DFT-r2SCAN predicts that LiAcO2 (space group Cmcm, orthorhombic) has a formation energy of -2.97 eV atom⁻¹. r2SCAN+rVV10 gives Rb2Na2ZrTe4 (space group C222, orthorhombic) an energy offset between the first and second valence bands of 0.67 eV.